DFT results

| Formula | Symmetry | Method | Remark | Result | expt. |
|---|---|---|---|---|---|
| VCoSi | F-43m, #216 | PBEsol | - | elastic stiffness constant C$_{44}$ 118.3 GPa; Poisson's ratio from the Hill-averaged bulk and shear moduli 0.272; polycrystalline P-wave velocity 7.791 km s⁻¹; v$_{t}$ (polycrystal) 4.363 km s⁻¹; Θ$_{D}$ (elastic) 615.9 K | - |
| B$_{6}$PAs$_{3}$Sb$_{2}$ | P3m1, #156 | PET-OMat-S (machine-learned potential) | - | elastic stiffness constant C$_{44}$ 87.02 GPa; Poisson's ratio from the Hill-averaged bulk and shear moduli 0.168; hardness (Vickers, empirical estimate) 15.15 GPa; polycrystalline P-wave velocity 6.973 km s⁻¹; v$_{t}$ (polycrystal) 4.403 km s⁻¹; Θ$_{D}$ (elastic) 583.9 K | - |
| Mo$_{2}$TaVC$_{4}$ | R-3m, #166 | MACE-MPA-0 (machine-learned potential) | - | elastic stiffness constant C$_{44}$ 201.7 GPa; Poisson's ratio from the Hill-averaged bulk and shear moduli 0.288; polycrystalline P-wave velocity 7.609 km s⁻¹; v$_{t}$ (polycrystal) 4.152 km s⁻¹; Θ$_{D}$ (elastic) 633.1 K | - |
| Cu$_{2}$ZnZrSe$_{4}$ | I-4, #82 | PET-OMAD-S (machine-learned potential) | - | elastic stiffness constant C$_{44}$ 18.58 GPa; Poisson's ratio from the Hill-averaged bulk and shear moduli 0.396; polycrystalline P-wave velocity 3.961 km s⁻¹; v$_{t}$ (polycrystal) 1.644 km s⁻¹; Θ$_{D}$ (elastic) 196.2 K | - |
| ZrRuNiMg | F-43m, #216 | HSE06 | - | elastic stiffness constant C$_{44}$ 77.82 GPa; Poisson's ratio from the Hill-averaged bulk and shear moduli 0.290; polycrystalline P-wave velocity 5.775 km s⁻¹; v$_{t}$ (polycrystal) 3.141 km s⁻¹; Θ$_{D}$ (elastic) 419.4 K | - |
| Mg$_{4}$CdS$_{5}$ | R3m, #160 | PET-MAD-S 1.6 (machine-learned potential) | - | elastic stiffness constant C$_{44}$ 17.38 GPa; Poisson's ratio from the Hill-averaged bulk and shear moduli 0.348; polycrystalline P-wave velocity 5.660 km s⁻¹; v$_{t}$ (polycrystal) 2.734 km s⁻¹; Θ$_{D}$ (elastic) 320.7 K | - |
| CdAlBiS | R3m | LDA | - | elastic stiffness constant C$_{44}$ 17.76 GPa; Poisson's ratio from the Hill-averaged bulk and shear moduli 0.327; polycrystalline P-wave velocity 3.719 km s⁻¹; v$_{t}$ (polycrystal) 1.885 km s⁻¹; Θ$_{D}$ (elastic) 209.3 K | - |
| Rb$_{4}$NaH$_{5}$ | R-3m, #166 | PET-MAD-S 1.6+D3(BJ) (machine-learned potential) | - | elastic stiffness constant C$_{44}$ 14.79 GPa; Poisson's ratio from the Hill-averaged bulk and shear moduli 0.248; polycrystalline P-wave velocity 3.102 km s⁻¹; v$_{t}$ (polycrystal) 1.795 km s⁻¹; Θ$_{D}$ (elastic) 207.8 K | - |
| Sr$_{2}$AuCuAs$_{2}$ | P-6m2, #187 | PET-MAD-S 1.6 (machine-learned potential) | - | elastic stiffness constant C$_{44}$ 34.18 GPa; Poisson's ratio from the Hill-averaged bulk and shear moduli 0.229; polycrystalline P-wave velocity 4.010 km s⁻¹; v$_{t}$ (polycrystal) 2.379 km s⁻¹; Θ$_{D}$ (elastic) 273.4 K | - |
| Tl2SnPbBr6 | R3 | SevenNet-l3i5 (machine-learned potential) | - | elastic stiffness constant C$_{44}$ 6.08 GPa; Poisson's ratio from the Hill-averaged bulk and shear moduli 0.317; polycrystalline P-wave velocity 1.684 km s⁻¹; v$_{t}$ (polycrystal) 0.872 km s⁻¹; Θ$_{D}$ (elastic) 85.06 K | - |
| LaY2Cu | P4/mmm | SevenNet-0 (machine-learned potential) | - | elastic stiffness constant C$_{44}$ 8.38 GPa; Poisson's ratio from the Hill-averaged bulk and shear moduli 0.394; polycrystalline P-wave velocity 3.326 km s⁻¹; v$_{t}$ (polycrystal) 1.391 km s⁻¹; Θ$_{D}$ (elastic) 153.4 K | - |
| CdHg4Te5 | I-4 | PET-OMAD-S (machine-learned potential) | - | elastic stiffness constant C$_{44}$ 15.95 GPa; Poisson's ratio from the Hill-averaged bulk and shear moduli 0.382; polycrystalline P-wave velocity 2.616 km s⁻¹; v$_{t}$ (polycrystal) 1.142 km s⁻¹; Θ$_{D}$ (elastic) 117.9 K | - |
| Ti$_{2}$CuPtGa$_{2}$ | P-6m2, #187 | SevenNet-l3i5 (machine-learned potential) | - | elastic stiffness constant C$_{44}$ 28.99 GPa; Poisson's ratio from the Hill-averaged bulk and shear moduli 0.404; polycrystalline P-wave velocity 4.466 km s⁻¹; v$_{t}$ (polycrystal) 1.793 km s⁻¹; Θ$_{D}$ (elastic) 243.9 K | - |
| CaZr$_{2}$Pd$_{2}$ | I4/mmm, #139 | PET-OMAD-S (machine-learned potential) | - | elastic stiffness constant C$_{44}$ 24.17 GPa; Poisson's ratio from the Hill-averaged bulk and shear moduli 0.393; polycrystalline P-wave velocity 4.339 km s⁻¹; v$_{t}$ (polycrystal) 1.820 km s⁻¹; Θ$_{D}$ (elastic) 216.7 K | - |
| Ru$_{4}$RhAl | P-6m2, #187 | PET-MAD-S 1.6 (machine-learned potential) | - | elastic stiffness constant C$_{44}$ 107.3 GPa; Poisson's ratio from the Hill-averaged bulk and shear moduli 0.268; polycrystalline P-wave velocity 6.120 km s⁻¹; v$_{t}$ (polycrystal) 3.446 km s⁻¹; Θ$_{D}$ (elastic) 477.9 K | - |
| CsNaCd$_{2}$As$_{2}$ | P-3m1, #164 | PBEsol | - | elastic stiffness constant C$_{44}$ 16.35 GPa; Poisson's ratio from the Hill-averaged bulk and shear moduli 0.274; polycrystalline P-wave velocity 3.142 km s⁻¹; v$_{t}$ (polycrystal) 1.752 km s⁻¹; Θ$_{D}$ (elastic) 193.0 K | - |
| Ba$_{2}$GaAl | R3m, #160 | LDA | - | elastic stiffness constant C$_{44}$ 1.70 GPa; Poisson's ratio from the Hill-averaged bulk and shear moduli 0.344 | - |
| Nb$_{2}$Mo$_{3}$ | I4/mmm, #139 | SevenNet-0 (machine-learned potential) | - | elastic stiffness constant C$_{44}$ 36.63 GPa; Poisson's ratio from the Hill-averaged bulk and shear moduli 0.424; polycrystalline P-wave velocity 5.425 km s⁻¹; v$_{t}$ (polycrystal) 1.969 km s⁻¹; Θ$_{D}$ (elastic) 259.7 K | Nb0.4Mo0.6 (alloy, bcc, Im-3m): Debye temperature 429.4 K (calorimetric) |
| Ti$_{2}$Pt$_{2}$Pd$_{2}$InAl | P-4m2, #115 | MACE-MPA-0 (machine-learned potential) | doubtful: it relaxed to a cell whose proportions differ from the given one's by over 8% | elastic stiffness constant C$_{44}$ 75.66 GPa; Poisson's ratio from the Hill-averaged bulk and shear moduli 0.372; polycrystalline P-wave velocity 4.344 km s⁻¹; v$_{t}$ (polycrystal) 1.958 km s⁻¹; Θ$_{D}$ (elastic) 261.1 K | - |
| Ta$_{2}$W$_{2}$Mo | I4mm, #107 | SevenNet-l3i5 (machine-learned potential) | - | elastic stiffness constant C$_{44}$ 66.97 GPa; Poisson's ratio from the Hill-averaged bulk and shear moduli 0.389; polycrystalline P-wave velocity 4.573 km s⁻¹; v$_{t}$ (polycrystal) 1.948 km s⁻¹; Θ$_{D}$ (elastic) 256.2 K | - |
| V$_{3}$Mo$_{3}$Al$_{2}$C$_{4}$ | P3m1, #156 | PET-MAD-S 1.6 (machine-learned potential) | - | elastic stiffness constant C$_{44}$ 144.3 GPa; Poisson's ratio from the Hill-averaged bulk and shear moduli 0.213; polycrystalline P-wave velocity 7.707 km s⁻¹; v$_{t}$ (polycrystal) 4.654 km s⁻¹; Θ$_{D}$ (elastic) 675.1 K | - |
| K$_{2}$Cu$_{2}$SeTe | P-6m2, #187 | PBEsol | - | elastic stiffness constant C$_{44}$ 14.99 GPa; Poisson's ratio from the Hill-averaged bulk and shear moduli 0.250; polycrystalline P-wave velocity 3.826 km s⁻¹; v$_{t}$ (polycrystal) 2.209 km s⁻¹; Θ$_{D}$ (elastic) 246.8 K | - |
| MgZn$_{2}$Se$_{3}$ | P3m1, #156 | PET-OMat-S (machine-learned potential) | - | elastic stiffness constant C$_{44}$ 18.81 GPa; Poisson's ratio from the Hill-averaged bulk and shear moduli 0.309; polycrystalline P-wave velocity 4.301 km s⁻¹; v$_{t}$ (polycrystal) 2.262 km s⁻¹; Θ$_{D}$ (elastic) 258.6 K | - |
| In$_{2}$AlPAs$_{2}$ | P3m1, #156 | PET-MAD-S 1.6 (machine-learned potential) | - | elastic stiffness constant C$_{44}$ 27.55 GPa; Poisson's ratio from the Hill-averaged bulk and shear moduli 0.290; hardness (Vickers, empirical estimate) 4.674 GPa; polycrystalline P-wave velocity 4.710 km s⁻¹; v$_{t}$ (polycrystal) 2.560 km s⁻¹; Θ$_{D}$ (elastic) 288.4 K | - |